Calculated properties

According to r2SCAN, BaFeRuGe2 (I-4m2) has a net magnetic moment of 0.5 μB/atom.